Computed values

Q: What does MVS give for Sr₂Y₂NaAgSe₆ [Amm2]?
A: The electron effective mass is 0.61 mₑ.

Q: What does r²SCAN+rVV10 give for CdHg2ZnS4 [R3m]?
A: The ΔH_f is -0.57 eV atom⁻¹.

Task: estimate the DFT (PBEsol) result for Y₆WO₁₂ [R3̄].
Answer: computed direct band gap 3.158 eV

Task: estimate the vdW-DF-C09 result for Zr₃Te₄ [R3̄m].
Answer: density of states within about 0.2 eV of the Fermi energy 0.751 states/eV per atom

Q: What does DFT (PBEsol) give for Mg₂FeH₆ [Fm3̄m] (at 5 GPa) (remark: doubtful)?
A: The hole conductivity effective mass (directional harmonic mean) is 6.993 mₑ.

Task: estimate the r²SCAN+D3(BJ) result for Sr2SnO4 [Cmce] (-3% biaxial strain in the (100) plane).
Answer: average volume per atom 14.2 Å³/atom

Task: estimate the hybrid DFT (HSE06) result for CdTiTeO₆ [P312].
Answer: computed direct band gap 4.157 eV

Task: estimate the r²SCAN+D3(BJ) result for CaRe2O8 [P-3m1].
Answer: computed direct band gap 4.495 eV

Task: estimate the optB88-vdW result for Cu3InAl2 [P4/mmm] (remark: doubtful: it relaxed to a cell whose proportions differ from the given one's by over 8%).
Answer: density of states within about 0.2 eV of the Fermi energy 0.325 states/eV per atom

Q: What does DFT (PBEsol) give for NaN3 [I4/mcm]?
A: The hole conductivity effective mass (directional harmonic mean) is 1.494 mₑ, the G_VRH is 16.33 GPa, the polycrystalline Young's modulus (Hill) is 41.87 GPa, the C11 is 62.42 GPa and the C12 is 46.47 GPa.

Q: What does SOGGA11 give for MgCdHg₂S₄ [I4̄2m]?
A: The electron effective mass is 0.21 mₑ.

Task: estimate the DFT (PBEsol) result for Li₂YO₆I [R3̄].
Answer: average volume per atom 11.5 Å³/atom